| Formula | System | Theory | Remark | Thermodynamic transition level ε(+1/0) relative to the 4H-SiC valence band maximum [eV] | Thermodynamic transition level ε(0/-1) relative to the 4H-SiC valence band maximum [eV] |
|---|---|---|---|---|---|
| an O vacancy with added F near the interface of SiO2 on the polar faces of 4H-SiC | 5.0 Å into the amorphous SiO2 from interface 1, the Si face, (0001), of 4H-SiC against SiO2 | HSE06 hybrid DFT | one site in one model; this method missed its lab check | 2.36 | 3.11 |